- Ruddlesden–Popper Nd2Ti2O5S2, point defect v(O), site 8g at 0 0.5 0.1: hybrid DFT (HSE06) (remark: further charges may be stable; 4f levels left out) (+2/+1) CTL above the VBM 1.56 eV, (+2/+1) CTL below the CBM 0.47 eV, (+1/0) CTL above the VBM 1.98 eV, (+1/0) CTL below the CBM 0.05 eV
- Sr2CuGaO3S (space group P4/nmm), point defect Li(Sr), site 2c at 0.25 0.25 0.18: hybrid DFT (HSE06) (0/-1) CTL above the VBM 0.10 eV, (0/-1) CTL below the CBM 1.96 eV
- InGa2N3 (space group Cmc2_1), point defect v(Ga): hybrid DFT (HSE06) (remark: further charges may be stable) (-1/-2) CTL above the VBM 1.64 eV, (-1/-2) CTL below the CBM 0.53 eV
- Mg4SnSe6 (space group Cc), Mg vacancy, site 4a at 0.15 0.38 0.48: r2SCAN+rVV10 with HSE06 band edges (remark: further charges may be stable) (+2/+1) CTL above the VBM 0.63 eV, (+2/+1) CTL below the CBM 2.05 eV, (-1/-2) CTL above the VBM 1.44 eV, (-1/-2) CTL below the CBM 1.25 eV
- SnGeO4 (space group Cmmm), interstitial Ge: hybrid DFT (HSE06) (remark: further charges may be stable) (+4/+2) CTL above the VBM 2.21 eV, (+4/+2) CTL below the CBM 0.76 eV, (+2/+1) CTL above the VBM 2.89 eV, (+2/+1) CTL below the CBM 0.08 eV, (+1/0) CTL above the VBM 2.95 eV, (+1/0) CTL below the CBM 0.02 eV
- Sr3AlSb3 (space group Cmce), point defect Sb(i): hybrid DFT (HSE06) (+1/-1) CTL above the VBM 0.65 eV, (+1/-1) CTL below the CBM 0.37 eV
- Nb2Se9 (space group P-1), point defect v(Se), site 2i at 0.23 0.43 0.09: hybrid DFT (HSE06) (remark: further charges may be stable; From another starting structure this defect rearranged the whole cell, so a lower form exists, its energies are upper limits, and its levels may be wrong) (+1/0) CTL above the VBM 0.41 eV, (+1/0) CTL below the CBM 1.07 eV, (0/-2) CTL above the VBM 1.20 eV, (0/-2) CTL below the CBM 0.28 eV
- Be2Ge2AsP3 (space group C2), point defect v(P), site 2b at 0 0.78 0.5: DD-RSH-CAM (+1/0) CTL above the VBM 0.68 eV, (+1/0) CTL below the CBM 0.84 eV, (0/-1) CTL above the VBM 1.05 eV, (0/-1) CTL below the CBM 0.47 eV